CuLaO₃ [R3̄c, No. 167] | DFT (r2SCAN) | density: 7.24 g/cm^3 | E_coh: 5.54 eV per atom
FH₄Li₅ [R3m, No. 160] | DD-r2SCANH | difference between the lowest direct and fundamental band gaps (E_dir − Eg) in DD-r2SCANH: 0.26 eV
KTaMoO6 [Cmm2] | DFT (LDA) | average volume per atom: 13.0 Å³ per atom
Na₂S [R3m, No. 160], start: r²SCAN | G0W0 from r2SCAN | smallest direct quasiparticle gap from G0W0 on top of r2SCAN: 4.40 eV | difference between the direct and fundamental band gaps (G0W0 from r2SCAN): 0.00 eV
Cu₃S₈ [R3̄, No. 148] | DFT (r2SCAN) | density: 3.89 g/cm^3 | energy relative to competing phases: 93 meV per atom | E_coh: 3.28 eV per atom | DOS(EF): 0.67 per eV per atom
ErVO4 [I41/a] | DFT (r2SCAN) | density: 6.80 g/cm^3 | energy relative to competing phases: 23 meV per atom
CuO₃Ta [R3̄c, No. 167], temperature: 300 | Boltzmann equation in PET-MAD, on a structure that the potential relaxed and DFT didn't | fractional contribution of the wave-like channel to κph at T = 300 K from the BTE using a machine-learning potential (MLP): 14 % | relative weight of the four-phonon channel in the scattering of phonons that carry heat, from MLIP-based Boltzmann transport at 300 K: 16 % | MFP below which phonons contribute 50% of κ_lat at 300 K (ML potential, BTE): 5.6 nm
H₄InY₃ [P4/mmm, No. 123] | DFT (r2SCAN) | average volume per atom: 15.3 Å³ per atom